First-principles data

With MACE-MPA-0 (machine-learned potential), we obtain for CaRhFeP2 [I-4m2] (remark: without LO-TO splitting) a highest-frequency Γ mode without LO–TO splitting of 310 cm⁻¹.
Calculations on CdMnTe2 [Cm] (biaxial ε_∥ = +1%, (001) plane) with PBEsol yield a maximum atom-resolved spin moment of 4.132 μB, an energy difference ΔE with respect to the unstrained lattice of 1.259 meV atom⁻¹ and an avg. in-plane stress (+ = tension) of 0.652 GPa.
Calculations on PbTiAs2O8 [C2/m] with HSE06 yield a ΔH_f of -1.80 eV/atom.
Calculations on Li3MgO [Pm-3m] with MACE-MPA-0 (machine-learned potential) (remark: without LO-TO splitting) yield a highest-frequency Γ mode without LO–TO splitting of 403 cm⁻¹.
With SCAN, we obtain for ordered AlP0.25As0.25Sb0.5 [I-42m] a harmonic mean of the directional hole effective masses of 0.249 m₀.
With GFN1-xTB (tight binding), we obtain for ordered Si0.5Sn0.5 [F-43m] (biaxial ε_∥ = +1.5%, (111) plane) an energy difference ΔE with respect to the unstrained lattice of 4.099 meV atom⁻¹ and an avg. in-plane stress (+ = tension) of 1.646 GPa.
Calculations on InGeS3 [C2/m] (at 0.5 GPa) with r2SCAN+D3(BJ) yield an atomic volume of 22.2 A^3/atom.
With MACE-MPA-0 (machine-learned potential), we obtain for Ir4Mn [R-3m] (remark: not the ground state) a C44 of 136.1 GPa, a ν_VRH of 0.276, a longitudinal acoustic velocity (polycrystalline average) of 5.140 km s⁻¹, an aggregate shear-wave velocity V_S of 2.857 km s⁻¹ and a Debye temperature from elastic wave velocities of 392.9 K.